Calculated properties

| crystal | case | theory | remark | transition level above valence band of InP (0/-1) [eV] | transition level above valence band of InP (-1/-2) [eV] |
|---|---|---|---|---|---|
| oxygen vacancy near the interface between Al2O3 and In-terminated InP(001) | 0.1 Å into the amorphous Al2O3 from interface 1, the upper cation-terminated (001) face of InP against Al2O3 | HISS | one site in one model; one charge is only metastable; includes a wider rearrangement of the stack; the same calculation in HSE06 missed its lab check | 2.03 | 2.50 |